{"formula": "CaHf₂N₃ (calcium hafnium nitride)", "sg": "Pnma", "case": "(2 0 3)-oriented surface", "xc": "r2SCAN", "surface energy σ [J/m2]": 1.2}